Calculations on wurtzite AlN(0001) sandwiched between short-circuited Ru(0001) electrodes (8 cation planes thick, hcp Ru strained to fit the film, abrupt single-domain model, with 1/3 H added for each outermost cation at its top interface, polarized toward the top interface, at the interface that the polarization points toward) with r2SCAN+rVV10 (remark: not checked against measurements) yield an areal density of contacts from the film's H to the electrode's Ru of 12.0 per nm², a shortest length of contacts from the film's H to the electrode's Ru of 1.84 Å, a mean length of contacts from the film's H to the electrode's Ru of 1.86 Å, an areal density of contacts from the film's Al to the electrode's Ru of 24.0 per nm², a shortest length of contacts from the film's Al to the electrode's Ru of 2.67 Å and a mean length of contacts from the film's Al to the electrode's Ru of 2.88 Å.
With r2SCAN+rVV10, we obtain for a ferroelectric Pca2_1 ZrO2(111) film sandwiched between Ru(0001) electrodes under short-circuit conditions (6 cation planes thick, hcp Ru strained to fit the film, abrupt single-domain model, polarization counted from cubic fluorite, with 1/2 O added and 1/2 H added for each outermost cation at its top interface, polarized toward the top interface, at the interface that the polarization points toward) (remark: not checked against measurements; the film reconstructed here) an areal density of contacts from the film's H to the electrode's Ru of 10.9 per nm², a shortest length of contacts from the film's H to the electrode's Ru of 1.66 Å, a mean length of contacts from the film's H to the electrode's Ru of 1.85 Å, an areal density of contacts from the film's O to the electrode's Ru of 15.3 per nm², a shortest length of contacts from the film's O to the electrode's Ru of 1.99 Å and a mean length of contacts from the film's O to the electrode's Ru of 2.13 Å.